First-principles data

Task: estimate the r2SCAN ΔSCF on r2SCAN+rVV10 geometries result for a C atom (in C6H8Ru; bonded to H, 2 C and Ru; one of 4 alike) of reacted (benzene)(1,3-cyclohexadiene)ruthenium (split into C6H8Ru (on Mo and O) and C6H6 (with no bond to the surface)) on Mo(110), with half a layer of O in threefold hollows (2×1) (coverage 0.89 per nm²) (remark: not checked against measurements; other products may be lower).
Answer: core-level C 1s binding-energy shift (relative to C bonded to H, 2 C and Ru in gaseous Ru(C6H6)(chd), a mean over 4 such atoms, after adding the adsorbate-free surface's work function) -0.05 eV, initial-state part of the C 1s shift (relative to C bonded to H, 2 C and Ru in gaseous Ru(C6H6)(chd), a mean over 4 such atoms, after adding the adsorbate-free surface's work function) 1.89 eV and final-state (screening) part of the C 1s shift (relative to C bonded to H, 2 C and Ru in gaseous Ru(C6H6)(chd), a mean over 4 such atoms, after adding the adsorbate-free surface's work function) -1.94 eV

Task: estimate the optB86b-vdW result for a bilayer of GaSe-type GaInS2 (S-Ga-In-S from the bottom) in AbbA BccB stacking (sites labeled bottom to top, uppercase for anions and lowercase for cations) (remark: not checked against measurements).
Answer: valence band maximum with respect to the top-surface vacuum level -6.535 eV and CBM vs. vacuum (top surface) -5.133 eV

Q: What does r2SCAN ΔSCF on r2SCAN+rVV10 geometries give for a surface Ti atom (bonded to 8 Si, and to O of the adsorbate; 0.1 Å above the adsorbate-free surface's top heavy atom) beside reacted W(CO)6 (split into C6O5W (on Si and Ti) and O (on Si and Ti)) on clean C54 TiSi2(001) surface (0.64 nm⁻² coverage) (remark: its lab check passed, but had no case like this; the thin slab distorts; the surface is metastable, as it has a lower form; other products may be lower)?
A: The Ti 2p3/2 chemical shift referenced to the substrate's own Ti 2p3/2 line is 0.60 eV, the initial-state Ti 2p3/2 chemical shift referenced to the substrate signal is 0.95 eV and the final-state contribution to the Ti 2p3/2 core-level shift relative to the substrate peak is -0.35 eV.

Task: estimate the HSE06 on r2SCAN geometries result for an In atom (neighbours O at 2.07, 2.11, 2.11, 2.18 and 2.31 Å; nearest metal In at 3.27 Å; 2.18 Å from the defect) at an O vacancy (charge +2; the missing O was bonded to 3 In and 1 Zn; nearest metals In at 2.2 Å, In at 2.4 Å, In at 2.4 Å, Zn at 2.9 Å and Ga at 3.5 Å) in In-Ga-Zn oxide (amorphous, 2:1:1 metal atomic ratio) (remark: such values missed their lab check, which had only other elements; a learned potential made the glass; includes a lasting rearrangement of the glass).
Answer: indium-115 quadrupolar coupling C_Q -290 MHz and electric field gradient asymmetry parameter 0.75

Q: What does transition-state theory on r2SCAN+rVV10 with PBEsol's prefactor give for a B adatom on W(211) (remark: this method missed its lab check on barriers; the program warned about an electronic state; the slab's magnetism may be an artefact)?
A: The hop frequency per pathway in the easiest direction at 25 °C is 0.00017 s⁻¹, the hop frequency per pathway in the easiest direction at 100 °C is 0.42 s⁻¹, the hop frequency per pathway in the easiest direction at 250 °C is 3100 s⁻¹ and the hop frequency per pathway in the easiest direction at 400 °C is 430000 s⁻¹.

Q: What does r2SCAN+rVV10 give for the reaction N(surface) + O2(g) → 2 O(surface) + 1/2 N2(g) on initially bare TaN(100) in its cubic phase, after O-for-N substitution of 7.8 N per nm² at 2 O per N (0.77 nm² slab cell) (remark: not checked against measurements; a rebuilt layer, which a real surface needn't reach; r2SCAN+rVV10's magnetism here may be an artefact; the slab may be too thin; the starting surface has a lower form)?
A: The mean differential reaction energy over the range from zero to this coverage is -6.89 eV.

Task: estimate the binary-encounter-Bethe (BEB) theory on G0W0 levels//ωB97X-D3(BJ) result for gaseous CHF2OCH3 (name: difluoromethyl methyl ether) (remark: not checked against measurements).
Answer: total EI cross section (15 eV) 0.267 Å², total EI cross section (20 eV) 1.55 Å², total EI cross section (30 eV) 4.29 Å², total EI cross section (50 eV) 7.20 Å², total EI cross section (70 eV) 8.30 Å² and total EI cross section (100 eV) 8.68 Å²

Task: estimate the r2SCAN result for a Pt-on-Al substitution (Pt_Al) in corundum (Al2O3) (spin-polarized, total moment 2 μB at charge state -1 and 1 μB at charge state -2) (remark: one charge is never the lowest (negative U); from an extrapolated curve; such barriers missed their lab check, and real ones can be far lower).
Answer: classical barrier to hole trapping by the defect in charge state -2, from configuration-coordinate curves 1.39 eV

Q: What does HSE06-D3(BJ)//r2SCAN+rVV10 with a CCSD(T) cluster correction give for the reaction Cl* + H* → HCl(g) (recombinative desorption) at the two atoms of the upper terrace's last dimer (Ge-Cl and Ge-H) on stepped Si(001)-(2×1) with rebonded SB steps, H-terminated except at the reaction site (in-plane supercell area 4.73 nm²) (remark: not checked against measurements)?
A: The energy of reaction to the separated products is 2.08 eV.

Q: What does r2SCAN give for Si at a Mo site of the coincidence interface joining the (110) face of tetragonal MoSi2 to the (0001) face of β-Si3N4 (antisite in place of Mo, 2.2 Å away from the interface plane, areal density one antisite per 0.53 nm², 3:1 cell matching, rotation angle 29.9°, Si3N4 in-plane strains of 3.1% and 2.8%) (remark: not checked against measurements; an idealized interface, with no sites tried inside the Si3N4; the two sides sheared, so it depends on the coverage; the antisite atom relaxes over 1 Å off that site)?
A: The solute segregation energy, referenced to a substitutional site in bulk MoSi2 (negative values favour segregation) is -2.91 eV.

Task: estimate the r2SCAN result for the O_i–P_Ru defect pair in Ru [P63/mmc] (pair at 1.67 Å in a cell of 96 lattice sites, no bridging host atoms, 3 Ru in the first shell of O) (remark: not checked against measurements).
Answer: Eb (positive if bound) 1.391 eV

Task: estimate the r2SCAN+rVV10//rev-vdW-DF2 result for MoO2 adsorbed on a silicon-terminated Mo3Si(110) slab precovered with 8.9 oxygen atoms per nm² (slab cell with a surface area of 1.35 nm²) (remark: the same calculation in rev-vdW-DF2 missed its lab check on clean surfaces; the surface itself rearranges; the layer rearranges into a lower form than its reference; the layer has a lower arrangement that the search missed).
Answer: adsorption energy ΔE_ads (exothermic negative) -6.20 eV and adsorption energy difference from the bare surface (positive if weaker) -0.26 eV

Q: What does RPBE give for •C(C)_3 defect near the interface of SiO2 on diamond(111) (0.7 Å into the diamond from interface 1, total charge 0, reaction: C• + H2O → C-OH + H) (remark: one path at one site in one model; an end point may not be fully relaxed; not checked against measurements)?
A: The energy of the reaction-path starting point relative to the neutral dangling bond and H2O at infinite separation is 0.39 eV, the transition-state energy, ETS, with the bare neutral dangling bond and H2O in the gas phase as the energy zero is 3.78 eV and the FS energy referenced to the separated reactants, neutral dangling bond and gas-phase H2O is 3.19 eV.

Q: What does PW6B95-D3(BJ)//ωB97X-D3(BJ) give for the protolytic elimination of HI from HfI4 + HBr to form HfBrI3 in the gas phase (remark: the same calculation in ωB97M-V missed its lab check on activation energies)?
A: The H(TS) − H(separated reactants) at 298 K on the singlet (S = 0) surface is 16.9 kJ/mol.

Task: estimate the r2SCAN result for interstitial H near the interfaces of the Hf0.5Zr0.5O2/SiO2 stack on Si(001) (d = 0.7 Å into a-SiO2 from the first SiO2/Hf0.5Zr0.5O2 interface (interface 2), 1×O in the +1 state, 1×Si in the -1 state) (remark: one site in one model; shallow levels aren't counted; includes a wider rearrangement of the stack; its depth differs with its charge).
Answer: charge state of lowest formation energy with EF at the silicon valence band edge 1 e and charge state of lowest formation energy at the Si conduction band minimum -1 e

Task: estimate the LAK with a full core hole on r2SCAN geometries result for an O atom (neighbours Ga at 1.81 Å (which has 4 O), In at 2.14 Å (6 O), In at 2.21 Å (5 O); 3.12 Å from the defect) at an O vacancy (charge 0; the missing O was bonded to 1 In, 1 Ga and 2 Zn; nearest metals Ga at 1.7 Å, Zn at 2.0 Å, In at 2.4 Å, Zn at 2.5 Å and Ga at 3.2 Å) in In-Ga-Zn oxide (amorphous, 3:2:1 metal atomic ratio) (broadened by 1 eV, energy scale aligned to the experimental peak of ZnO) (remark: such values missed their lab check; a learned potential made the glass).
Answer: O K-edge onset energy (σ = 0.25 Mb) 531.78 eV, absorption-weighted mean photon energy ⟨E⟩ at the O K edge from 528 to 548 eV 538.20 eV, E_peak (O K-edge XAS, peak 1 of 3) 533.8 eV, O K-edge NEXAFS peak energy (2nd peak out of 3) 536.0 eV and oxygen K-edge NEXAFS peak position (3rd peak out of 3) 543.5 eV

Q: What does r2SCAN give for a Ga substitutional paired with a Sn substitutional (Ga_Si–Sn_Si) in Si (lowest formation energy configuration for each q)?
A: The ΔV_rel (q = +1, EF = EV) is 14.7 Å³, the relaxation volume (charge state +1, electron reservoir at the CBM) is 11.9 Å³, the formation energy shift per percent of tensile biaxial (001) strain, q = +1, at EF = EV is -113 meV/%, the lowest slope of formation energy vs. tensile strain among defect orientations, uniaxial stress along [110], charge +1, Fermi level at the valence band maximum is -107 meV/% and the formation energy change per unit tensile strain under [110] uniaxial stress, highest value over orientations, q = +1, EF at the valence band maximum is 1 meV/%.

Q: What does DD-RSH-CAM give for an interstitial Ta atom (Ta_i) in As2Se3 [C2/m] (remark: the guest may have taken a host atom's site)?
A: The dNN(Ta–Se) at q = +5 is 2.51 Å.

Task: estimate the HSE06 on r2SCAN geometries result for a Ga atom (bonded to 4 O; 3.23 Å from the defect) at an O vacancy with one H 3.8 Å away (charge -1; as H on metal; the missing O was bonded to 1 In, 1 Ga and 2 Zn; the metals nearest to the vacant site are Zn at 1.6 Å, In at 1.6 Å, Zn at 2.1 Å, Zn at 2.4 Å and Ga at 2.9 Å) in In-Ga-Zn oxide (amorphous, 1:1:4 metal atomic ratio) (remark: such values missed their lab check; a learned potential made the glass; it may ionize in a larger cell; metals trap two of the electrons, and in HSE06 such forms are almost never as stable as charge +1).
Answer: ⁷¹Ga quadrupole coupling constant (C_Q) -8.2 MHz

Q: What does HSE06 give for a Li-on-Zn substitution paired with the Se vacancy (Li_Zn–V_Se) in ZnSe (lowest formation energy configuration for each q) (remark: not checked against measurements)?
A: The transition level (-/+) above Ev is 1.84 eV, the linear pressure coefficient of ε(+1/-1) − E_VBM is -112 meV/GPa and the pressure coefficient of the (+1/-1) transition level relative to the conduction band, as depth below the CBM is 184 meV/GPa.

Q: What does ωB97X-D3(BJ) give for the gas-phase oxidative addition Rh(Me-amd)(CO) + HBr → RhH(Me-amd)Br(CO) (Me-amd: N,N'-dimethylacetamidinate)?
A: The q(Rh) (Hirshfeld, product) is 0.38 e.

Task: estimate the r2SCAN ΔSCF result for the nearest metal to an H on metal at an O vacancy holding two H (charge +2) in In-Ga-Zn oxide (amorphous, 2:1:3 metal atomic ratio) (remark: not checked against measurements; a learned potential made the glass; some sites include a lasting rearrangement of the glass).
Answer: In 3d XPS BE shift variability between sites where the probed atom is In (1 SD, n = 4) 0.14 eV

Task: estimate the r2SCAN with HSE06 band edges + a polaron self-interaction correction result for a Gd-on-B substitution (Gd_B) in Al7BN8 [Cm] (ordered alloy) (remark: the carriers may be the host's own).
Answer: 0–0 transition energy for electron capture starting from charge state +1 4.90 eV, Franck–Condon shift for electron capture at charge +1 0.63 eV, ⟨ħω⟩ (e⁻ capture, initial q = +1) 81 meV, lower bound on the Huang–Rhys factor S for electron capture in charge state +1 7.7, classical activation energy for non-radiative electron capture by a centre of charge +1 7.23 eV and full width at half maximum of the emission band at 300 K for electron capture at charge +1 0.56 eV

Task: estimate the HSE06 on r2SCAN geometries result for the recoil ejection of NH4 from the surface of aminated monoclinic HfO2(001), with 3.8 bridging NH2 and 3.8 bridging OH per nm², then modified (added HCl: 5.7 per nm²) (non-covalently held NH4, kicked as one body along the outward surface normal, N depth 0.54 Å from the topmost atom, 1.06 nm² cell, 0 K) (remark: not checked against measurements; it's an ion on the surface but leaves neutral, so this includes moving an electron).
Answer: unrelaxed removal energy of neutral NH4 (all atoms fixed) 5.66 eV

Q: What does optB88-vdW//rev-vdW-DF2 give for the elementary step *Hf(NH)Br4 → *Hf(HBr)NBr3 on the Hf/N-terminated (100) surface of HfN (remark: the same calculation in rev-vdW-DF2 missed its lab check; no saddle was found on the path)?
A: The maximum energy along the proposed reaction path, relative to the adsorbed reactant is 2.28 eV.

Q: What does rev-vdW-DF2 on r2SCAN+rVV10 geometries give for one N2 molecule in amorphous SiOₓ with x = 1.5 (modelled as Si44O66) (at one cell's lowest site, centred 3 Å from the nearest atom of the undisturbed glass, closest contact N to O 2.96 Å) (remark: not checked against measurements; the glass is a bond-switching model; a lower site may be missing)?
A: The solution energy E_sol (gas-phase reference, negative = bound) is -0.24 eV.

Task: estimate the HSE06 on r2SCAN geometries result for an O atom (bonded to 3 Ga; 2.75 Å from the defect) at interstitial H (charge +1; as a hydroxyl; nearest metals Ga at 2.4 Å, Ga at 2.4 Å, Ga at 2.6 Å, Ga at 2.7 Å and Ga at 3.4 Å) in Ga2O3 (amorphous) (remark: such values missed their lab check; a learned potential made the glass).
Answer: ¹⁷O C_Q 6.42 MHz

Q: What does r2SCAN+rVV10 give for a vacuum-separated Hf0.5Zr0.5O2 (211) slab containing 5 cation planes and constructed from the antipolar orthorhombic structure (space group Pbca) (hkl referred to a 10.0×5.2×5.1 Å cell, Hf/Zr alternating planes, in-plane cell optimized but areas taken as cut, clean surfaces) (remark: not checked against measurements)?
A: The cation layer 1 effective coordination number (layers numbered from the higher-vacuum-level side) is 5.8, the cation layer 2 effective coordination number (layers numbered from the higher-vacuum-level side) is 6.8, the cation layer 3 effective coordination number (layers numbered from the higher-vacuum-level side) is 6.8, the cation layer 4 effective coordination number (layers numbered from the higher-vacuum-level side) is 6.8 and the cation layer 5 effective coordination number (layers numbered from the higher-vacuum-level side) is 5.7.

Task: estimate the r2SCAN result for an unsupported (101) film with a thickness of 1.13 nm, made of W2N [I41/amd] (18 atomic layers thick, W termination on both surfaces, each cut 0.94 Å above the underlying N/W plane, T = 300 K, I ∥ [010]) (remark: not checked against measurements; magnetic here, unlike the bulk, perhaps spuriously; functionals differ widely on its moments).
Answer: ballistic Landauer conductance per unit width at μ − EF = -0.2 eV 5.95 G₀/nm, ballistic Landauer conductance per unit width at μ − EF = -0.1 eV 6.34 G₀/nm, ballistic Landauer conductance per unit width at μ − EF = +0.1 eV 6.65 G₀/nm and ballistic Landauer conductance per unit width at μ − EF = +0.2 eV 7.02 G₀/nm

Q: What does HSE06 give for polar orthorhombic (Pca21) HfO2 with Y on 12.5% of the cation sites and W on 6.25% of the cation sites (zero stress, one Hf26Y4W2O64 special quasirandom structure (SQS))?
A: The ⟨ε^S⟩, static relative permittivity is 22.8, the clamped static relative permittivity along a (long axis) is 18.8, the constant-strain static dielectric constant, b-axis component is 25.7 and the clamped static relative permittivity along the polar axis c is 23.8.

Task: estimate the HISS + one-dimensional multiphonon theory with HSE06 coupling result for a Rh-on-Ga substitution (Rh_Ga) in GaP (spin-polarized, total moment 1 μB at charge state +1 and 0 μB at charge state 0) (remark: the spin is unsure; a lower electronic state was found; the carrier changes its orbital on the way; such values missed their lab check badly, and real capture can be far faster).
Answer: hole capture cross section by direct multiphonon emission at 300 K for the defect in charge state 0 1e-15 cm²

Q: What does ωB97M-V//ωB97X-D3(BJ) give for the gas-phase reaction of CrO2Cl2 with HN(CH3)2 giving CrO2(N(CH3)2)Cl and HCl?
A: The quantum tunnelling correction factor at 100 °C from the Eckart model for the highest transition state is 1.2, the quantum tunnelling correction factor at 200 °C from the Eckart model for the highest transition state is 1.1, the quantum tunnelling correction factor at 300 °C from the Eckart model for the highest transition state is 1.1 and the quantum tunnelling correction factor at 400 °C from the Eckart model for the highest transition state is 1.1.